Computed values

According to r2SCAN+rVV10, a slab model of the tetragonal HfO2 (100) surface (P42/nmc, free-standing, 8 cation layers) (HF adsorbed on both surfaces at 1 per 37 Å² each, indexed to lattice parameters 3.6, 3.6 and 5.2 Å) (remark: the same calculation in HSE06 missed its lab check; it may have no barrier to the lower form; sensitive to the arrangement of H; only metastable; the k-mesh can miss a band edge) has an ionisation energy (from the bulk band edge, mean of both faces) of 7.62 eV.